Computed values

DFT (LDA) predicts that a (110) slab of NiFe (about 9 Å thick ({100} on the underlying cubic axes), with Ru for the outermost Fe) has a total magnetic moment per atom of 0.9 Bohr magnetons per atom.